Simulation summary

Formula, Case, Functional, Hirshfeld charge on the Nb atom [e], Hirshfeld charge on the trifluoromethyl ligand [e], Least positive Hirshfeld charge on one Cl atom [e], Most positive Hirshfeld charge on one Cl atom [e]
gaseous Nb(CF3)Cl4, name: tetrachloro(trifluoromethyl)niobium, ωB97X-D3(BJ), 0.71, -0.19, -0.14, -0.11